Computed values

| Crystal | Symmetry | System | Method | Theoretical band-gap energy [eV] | measured |
|---|---|---|---|---|---|
| AlGaNAs | P3m1, No. 156 | - | GGA-PBEsol | 0.00 | - |
| SnHfS₄ | P3m1, No. 156 | - | HSE06+D3 | 2.06 | - |
| ordered Na₀.₅Cs₀.₅LaTe₂ | P2/m, No. 10 | - | evGW@r2SCAN | 2.80 | - |
| In₂Ni₃W | P4/mmm, No. 123 | - | HSE | 0.00 | - |
| Ag₃Sb | Pmmn, No. 59 | ε_biax = +1.5% in the (010) plane | HSE | 0.00 | unstrained Ag3Sb (phase not stated): band gap 0 eV (metallic, no gap) |
| ZrHf₂Y₃P₆ | C2/m, No. 12 | - | HSE | 0.00 | - |
| CaB₂SiO₆ | R-3, No. 148 | - | HSE | 7.90 | - |
| AlGa₅As₂Sb₄ | P3m1, No. 156 | cell parameters taken from Ga₅AlP₂Sb₄ | HSE | 0.34 | - |
| AuNb₂C | P6₃/mmc, No. 194 | - | MS-PBEl | 0.00 | - |
| MgRbCsSe₂ | I-4m2, No. 119 | - | HSE12 | 2.27 | - |
| ordered HgS₀.₂₅Te₀.₇₅ | Cm, No. 8 | - | WC | 0.00 | - |
| In₃Ni₂RuMg₃ | P-62m, No. 189 | - | HSE | 0.00 | - |
| In2SnTeO8 | Cmmm | at 6 GPa | r²SCAN | 1.64 | - |
| ordered Ga₀.₅Al₀.₅BP₂ | Pm, No. 6 | - | DFT-LDA | 0.34 | - |
| NbHfWO₆ | P312, No. 149 | - | rMS-RPBEl | 0.00 | - |
| orthorhombic divanadium pentoxide | Pmmn, No. 59 | ε_biax = -3% in the (100) plane | r2SCANh | 2.93 | unstrained V2O5 (Pmmn): band gap 2.1 eV |